Formula, Symmetry, System, Functional, Result, measured
c-boron phosphide(110) slab, -, t_film = 8.0 Å, revPBE, electron affinity 4.9 eV, -
CuLiClBr(11-20) slab, #156, t_film = 9.7 Å, WC, electron affinity 2.7 eV, -
SrBa(010) slab, #65, t_film = 13.4 Å, DFT-PBE, DOS near E_F (about ±0.2 eV) 1.197 states/eV per atom, -
NiAs-type titanium arsenide, #194, "point defect Cr_Ti, (0001)-oriented, in-plane biaxial strain of -0.8%, 1 of 18 sites doped", DFT-PBEsol, energy of substitution 1.8 eV, -
Al2Ga5InP6Sb2, #6, -, DFT-PBEsol, mean interatomic distance between indium and its 4 nearest neighbouring atoms 2.635 Å; mean interatomic distance between gallium and its 4 nearest neighbouring atoms 2.451 Å, -
monoclinic gallium(III) selenide(010) slab, -, t_film = 17.5 Å, HSE06@PBE, electron affinity 3.8 eV, -
CdI2-type tin diselenide, -, "two-dimensional (2D) nanosheet, N = 3 layers", HSE06@PBE, electron affinity 5.1 eV, SnSe2 (P-3m1): electron affinity 5.18 eV (n-type)
Ga2Sc2Li, #127, -, PET-MAD-S 1.6 (machine-learned potential), E_f -0.5 eV per atom, -